Calculated properties

| crystal | space group | system | experiment | method | energy of formation [eV/atom] |
|---|---|---|---|---|---|
| pyrite-type OsS$_2$ | Pa$\bar{3}$, No. 205 | with r2SCAN cell and atomic positions | formation enthalpy = -35 kcal/mol (298 K) | RPA | -0.5 |
| orthorhombic In$_2$Te$_3$ | Imm2, No. 44 | - | In2Te3 (F-43m): formation enthalpy = -47 kcal/mol (298 K) | r2SCAN+rVV10, corrected for spin-orbit coupling | -0.4 |
| hexagonal CuLa$_3$GeSe$_7$ | P6$_3$, No. 173 | - | - | DFT-r2SCAN | -1.6 |
| A-La$_2$O$_3$ | - | - | formation enthalpy = -1794.1 kJ/mol, or -3.7189 eV/atom (298 K) | vdW-DF2 | -3.8 |